First-principles data

GGA-PBEsol predicts that a neutral Mg-on-Zn antisite in MgPd2Zn [I4/mmm] (32-atom cell) has a near-Fermi-level density of states (DOS, window half-width ≈ 0.4 eV) of 0.253 states/eV per atom.
OFR2 gives CaRhBi2 [P4/nmm, No. 129] (remark: doubtful: it includes the strain energy of another functional's geometry) an E_f of -0.49 eV atom⁻¹.
vdW-DF-cx gives a (110)-oriented surface of MgSc2In [Pmmm, No. 47] (5.2 Å thick) a near-Fermi-level density of states (DOS, window half-width ≈ 0.2 eV) of 1.584 states/eV per atom.
vdW-DF2 predicts that a (11-20)-oriented surface of ZnHfN2 [P3m1, No. 156] (4.8 Å thick) has an E_vac − E_VBM of 4.22 eV.
AM05 predicts that Pt2PdNi5 [R3m] has a near-Fermi-level density of states (DOS, window half-width ≈ 0.4 eV) of 1.494 states/eV per atom, a spin polarization P close to the Fermi level of -59.03 % and a maximum atom-resolved spin moment of 0.750 μB.
GGA-PBEsol predicts that RhSnTe [P2_1/c, No. 14] (remark: without LO-TO splitting) has a highest phonon wavenumber at q = 0 (without LO–TO splitting) of 233 cm^-1.
r²SCAN gives a (001)-oriented slab of Pt6Cu5Sb (ca. 12 Å thick, in the ordered crystal's own setting, outermost Cu sites occupied by Au) a work function of 5.46 eV.
GAM gives V_Ti[0] (site 1 of 2) in Ti3MnPt12 [P4/mmm, No. 123] (supercell of 32 atoms) a near-Fermi-level density of states (DOS, window half-width ≈ 0.4 eV) of 0.652 states/eV per atom, a spin polarization P close to the Fermi level of 6.94 %, a total spin moment per cell of 9.621 μB and a maximum atom-resolved spin moment of 4.058 μB.
DFT-LDA gives 2H-niobium disulfide a near-Fermi-level density of states (DOS, window half-width ≈ 0.4 eV) of 0.732 states/eV per atom.
HSE predicts that Cr substituting for Ge in Ge [P-3m1] (1 in 36) (remark: doubtful: the moment doesn't fit the electron count, so bands are partly filled on this k-mesh) has a calculated energy of the lowest unoccupied state relative to the highest occupied state of 0.000 eV, a total spin moment per cell of 2.747 μB and a maximum atom-resolved spin moment of 3.448 μB.
GGA-PBEsol gives Al_In[0] in InAl3P2As2 [P3m1, No. 156] (relative to the pure elements, supercell of 72 atoms) a defect formation enthalpy ΔH_f of -0.79 eV.
PET-MAD-S 1.6 (machine-learned potential) predicts that a neutral Ta vacancy (next to 1 Al, 6 Ta and 7 W) in Ta6W5Al [C2/m] (24-atom cell, from the pure elements) has a defect formation enthalpy ΔH_f of 4.28 eV.
rev-vdW-DF2 predicts that Sn_In (site 1 of 4) in In4GaAlSb6 [C2, No. 5] (8.33% Sn substitution) has a near-Fermi-level density of states (DOS, window half-width ≈ 0.4 eV) of 0.411 states/eV per atom.
PET-OMat-S (machine-learned potential) predicts that a (11-20)-oriented surface of BaCaIrGa [R3m, No. 160] (4.3 Å thick) has a surface energy γ of 0.47 J m-2.
DFT-LDA gives ScSbSe2Te [Cm, No. 8] (remark: doubtful: the gap is so narrow that the bands may be inverted) an electron effective mass of 0.50 m₀.
GGA-PBEsol predicts that CaAu2Al [R-3m] has a near-Fermi-level density of states (DOS, window half-width ≈ 0.2 eV) of 0.446 states/eV per atom, a ⟨v_F⟩ of 8.025 10⁵ m/s, a Voigt–Reuss–Hill shear modulus of 28.57 GPa, a Young's modulus (Voigt–Reuss–Hill average) of 74.16 GPa, an elastic stiffness constant C11 of 146.2 GPa and an elastic stiffness constant C12 of 65.74 GPa.